{"formula": "strontium tin antimonide SrSn₂Sb₂", "sg": "P3̄m1", "xc": "PBE+D3(BJ)", "density of states within about 0.2 eV of the Fermi level [states/eV per atom]": 0.543}
{"formula": "ruthenium oxide RuO₂", "sg": "P4₂/mnm", "xc": "PBEsol", "resistivity times mean free path, ρλ (along c) [10⁻¹⁶ Ω m²]": 10.84}
{"formula": "SnSiGe2", "sg": "P-4m2", "xc": "PBEsol", "remark": "without LO-TO splitting", "highest zone-center phonon [cm-1]": 365}
{"formula": "L12 MgAg₃", "sg": "Pm3̄m", "case": "-0.8% (001) biaxial strain", "xc": "PBEsol", "resistivity from phonons at 300 K (in the basal plane) [μΩ cm]": 2.988, "resistivity from phonons at 300 K (along c) [μΩ cm]": 2.937, "electron-phonon coupling constant λ": 0.178, "electrons' mean free path at 300 K [nm]": 29.34}
{"formula": "ordered Ge₀.₃₇₅Si₀.₆₂₅", "sg": "P4̄m2", "xc": "PBEsol", "remark": "without LO-TO splitting", "highest zone-center phonon [cm-1]": 475}
{"formula": "half-Heusler ScNiSb", "sg": "F4̄3m", "xc": "PBEsol", "bulk modulus [GPa]": 115}
{"formula": "LiPN₂", "sg": "I4̄2d", "case": "under 10 GPa pressure", "xc": "PBE0@PBE", "computed smallest direct gap [eV]": 6.499}
{"formula": "Ti-Mo compound TiMo₃", "sg": "P4/mmm", "xc": "PBEsol", "lowest optical phonon at the zone centre (negative if imaginary) [cm⁻¹]": 152.3, "resistivity from phonons at 300 K (in the basal plane) [μΩ cm]": 6.361, "resistivity from phonons at 300 K (along c) [μΩ cm]": 7.492, "electrons' mean free path at 300 K [nm]": 11.03}